Simulation summary

crystal; space group; system; functional; calculated band gap [eV]
AlInB2N4; P3m1; 1 + 1 superlattice; GGA-PBEsol; 0.9